1. monoclinic Gd2MoO6: Boltzmann equation in r2SCAN+U coherence fraction κC/κL at 300 K (r2SCAN+U, BTE) 20.00 %, mean fractional phonon linewidth ⟨Γ/ω⟩ at T = 300 K from r²SCAN+U 2.4 %
2. Ti3Se2S4 (space group P3m1): r2SCAN+D4 volume per atom 20 Å³ per atom
3. CuSb (space group P63/mmc), (11-22)-oriented surface: DFT-r2SCAN γ_surf 0.6 J m-2
4. ZnSiN2 (space group Pmc21): DFT-r2SCAN heat of formation -0.9 eV/atom
5. SmFe2Ge2 (space group I4/mmm): DFT-r2SCAN ρ_calc 7.88 g/cm^3, E_compound − E_competing phases -12 meV per atom, density of states at the Fermi energy 0.36 per eV per atom
6. Zr9Co7In14 (space group Fm-3m): DFT-r2SCAN site magnetic moment (max.) 1.78 Bohr magnetons, spontaneous magnetization 0.05 T, abs(P(EF)) 13 %, lowest energy among non-FM spin configurations, referenced to FM 9 meV per magnetic atom
7. pyrochlore Lu2Ti2O7: ensemble Monte Carlo (on r2SCAN's valleys corrected by HSE06) (remark: with imaginary phonons left out) relative decrease in electron velocity between the peak-velocity field and twice that field 8 %, maximum of the electron velocity–field curve 0.67 10⁷ cm/s, electric field to reach 90% of the maximum electron drift velocity 600 kV/cm, MC-simulated electron mobility μn along the applied field 31 cm² V⁻¹ s⁻¹, electron ⟨E⟩ at 300 kV/cm 0.064 eV, transient electron drift velocity averaged over the initial 50 nm at 300 kV/cm 0.475 10⁷ cm/s
8. KGaSb4 (space group Pnma): r2SCAN's bands fitted to HSE06's (with spin-orbit coupling) bandgap of the input band structure (HSE06 with SOC) 0.71 eV
9. Mo2SiO8 (space group P2/c), (012)-oriented surface: DFT-r2SCAN γ_surf 0.2 J m-2
10. PtSeO4 (space group P42/m): DFT-r2SCAN volume per atom 15 Å³ per atom
11. Ba4CuGa3 (space group Pmm2): r2SCAN+rVV10 heat of formation -0.3 eV/atom
12. La2HgC2 (space group I4/mmm): DFT-PBEsol volume per atom 20 Å³ per atom